Calculated properties

## HfB2 in P6/mmm, Rh on B's site, rich limits set by the pure elements or spontaneous vacancies, ignoring other compounds
r²SCAN results
remark: not checked against measurements; may not be converged with the cell's size
solution energy (Hf-rich, Rh from bulk Rh): 2.75 eV
solution energy (B-rich, Rh from bulk Rh): 4.36 eV

## tetragonal Ru2Al3 in I4/mmm, Ga_Ru, chemical potentials bounded by the elemental phases or spontaneous vacancy formation, competing compounds not considered
PBEsol on r2SCAN geometries results
remark: not checked against measurements
solution energy (Ru-rich, Ga from bulk Ga): 1.61 eV
solution energy (Al-rich, Ga from bulk Ga): -0.06 eV

## Ni3Si in Pm-3m, K on Ni's site
RPBE on r2SCAN geometries results
remark: not checked against measurements
solution energy (against bulk K and bulk Ni): 6.60 eV

## hexagonal NbB2 in P6/mmm, hydrogen trapped by the niobium vacancy, H coordinated by 1 B, vacancy formation energy included, H referenced to H2 gas and removed Nb to elemental Nb
r2SCAN+rVV10 on rescaled r2SCAN geometries results
remark: not checked against measurements; the real crystal is probably full of vacancies, unlike this ideal one
solution energy (without zero-point energy): 2.73 eV
solution energy (with zero-point energy from r2SCAN): 2.79 eV